First-principles data

| Formula | Space group | Theory | Result |
|---|---|---|---|
| CdTl2Se2 | No. 122 | r²SCAN+rVV10 | total magnetic moment per atom 0.0 μ_B/atom |
| SnAlCu6 | No. 25 | phonons alone in r²SCAN, at 300 K | electron MFP at 300 K from r²SCAN 16.3 nm |